First-principles data

Calculations on SrCa5SeTe5 (Cm) with PET-MAD-S 1.6+D3(BJ) (machine-learned potential) yield a transverse sound velocity v_t of the polycrystalline aggregate of 2.446 km s⁻¹ and a θ_D^el of 255.6 K.

Calculations on BaSr2Te2S (C2/c, #15) with DFT-r2SCAN yield a transverse sound velocity v_t of the polycrystalline aggregate of 2.245 km s⁻¹ and a θ_D^el of 223.7 K.

Calculations on SrCaPd2Ag2 (Imm2, #44) with DFT-HSE06 yield a transverse sound velocity v_t of the polycrystalline aggregate of 1.927 km s⁻¹ and a θ_D^el of 231.4 K.

With DFT-PBEsol, we obtain for CoRh2Se3S (R-3m) a transverse sound velocity v_t of the polycrystalline aggregate of 2.346 km s⁻¹ and a θ_D^el of 304.4 K.

With DFT-PBEsol, we obtain for TiTaNi2Si4 (Pmm2) a transverse sound velocity v_t of the polycrystalline aggregate of 3.246 km s⁻¹ and a θ_D^el of 457.6 K.

With PET-OMat-S (machine-learned potential), we obtain for Sn3Ge3Se3STe2 (Cm, #8) a transverse sound velocity v_t of the polycrystalline aggregate of 1.701 km s⁻¹ and a θ_D^el of 187.1 K.

Calculations on Sc5CuSe6S2 (R3m, #160) with PET-MAD-S 1.6 (machine-learned potential) yield a transverse sound velocity v_t of the polycrystalline aggregate of 2.329 km s⁻¹ and a θ_D^el of 272.0 K.

With PET-OMat-S (machine-learned potential), we obtain for SrCa3MgIn3 (R3m, #160) a transverse sound velocity v_t of the polycrystalline aggregate of 1.996 km s⁻¹ and a θ_D^el of 212.1 K.

With PET-MAD-S 1.6+D3(BJ) (machine-learned potential), we obtain for GaAl2In2BP6 (Cm, #8) a transverse sound velocity v_t of the polycrystalline aggregate of 3.524 km s⁻¹ and a θ_D^el of 429.2 K.

Calculations on Zn3CdHgSeTe4 (Pm, #6) with Stillinger-Weber (force field) yield a transverse sound velocity v_t of the polycrystalline aggregate of 1.825 km s⁻¹ and a θ_D^el of 197.8 K.

With DFT-PBEsol, we obtain for Cs4K4TeSe3 (I4mm, #107) a transverse sound velocity v_t of the polycrystalline aggregate of 1.329 km s⁻¹ and a θ_D^el of 129.4 K.

Calculations on Pt12SiGe3 (Cm) with PET-OMat-S (machine-learned potential) yield a transverse sound velocity v_t of the polycrystalline aggregate of 1.590 km s⁻¹ and a θ_D^el of 214.4 K.

Calculations on Y6Cu2ZnAg3 (I4mm, #107) with PET-OMAD-S (machine-learned potential) yield a transverse sound velocity v_t of the polycrystalline aggregate of 2.111 km s⁻¹ and a θ_D^el of 251.7 K.

Calculations on Mn2Co (I41/amd, #141) with DFT-PBEsol (remark: not the ground state; doubtful) yield a transverse sound velocity v_t of the polycrystalline aggregate of 4.019 km s⁻¹ and a θ_D^el of 605.4 K.

With PET-OMat-S (machine-learned potential), we obtain for Sr2Ca2MgIn3 (R3m, #160) a transverse sound velocity v_t of the polycrystalline aggregate of 1.850 km s⁻¹ and a θ_D^el of 194.0 K.

With DFT-r2SCAN, we obtain for MoCoRhCu (I-4m2, #119) a transverse sound velocity v_t of the polycrystalline aggregate of 3.079 km s⁻¹ and a θ_D^el of 440.9 K.